| Compound | Symmetry | Theory | Cell volume per atom [Å³/atom] |
|---|---|---|---|
| Au2GaSn2 | Cmc21, no. 36 | DFT-PBEsol | 23.6 |
| RuCoZn6 | Pmm2 | DFT-PBEsol | 12.8 |